Computed values

formula, space group, method, result
Sr4IrZn3, Pmm2, r2SCAN meta-GGA, electric field gradient (EFG) Vzz at iridium nuclei 12.6 ×10²¹ V/m²; Ir-site field-gradient asymmetry parameter 0.81; magnitude of the Ir quadrupole coupling constant 249 MHz; Ir NQR frequency ν_NQR (highest line) 137 MHz
Ba5Bi3, P63/mcm, r2SCAN+rVV10, electron DOS mass mde 0.81 m₀; effective density of states at the conduction band edge at 300 K 1.8e+19 per cm³; energy offset of the next same-spin conduction band 0.00 eV; hole eff. mass 2.0 m₀; hole density-of-states effective mass 1.9 m₀; NV (300 K) 6.6e+19 per cm³